DFT results

r²SCAN (VASP, unrelaxed, cells: 2, k points: 2) run on P for Si in plane 3 (site 1, with 1 Ge and 3 Si as neighbours) at a contact of amorphous Ti0.50(Si,Ge)0.50 on Si0.5Ge0.5, wide sample 10 finished: segregation energy with respect to a bulk site = -0.73 eV, electron barrier height shift = -0.330 eV
r²SCAN (our DFT code, on VASP's structure) run on B substituting for Si in atomic layer 1 of the interface between amorphous Ti0.33Si0.67 and Si (site 2, coordinated by 1 Ti and 4 Si, sample 3) finished: segregation energy with respect to a bulk site = -0.45 eV, electron barrier height shift = -0.02 eV
HSE06 + spin-orbit coupling run on a-Ti0.50Si0.50/Si (contact sample 7, dopant: As_Si, plane 4, site 3, NN: 4 Si) finished: segregation energy with respect to a bulk site = -0.44 eV, electron barrier height shift = -0.660 eV